DFT results

r²SCAN+rVV10 gives Zr₁₀In₃Sb₃ (P6̄2m, No. 189) a modulus of rigidity of 57 GPa and a Young's modulus of elasticity of 146 GPa.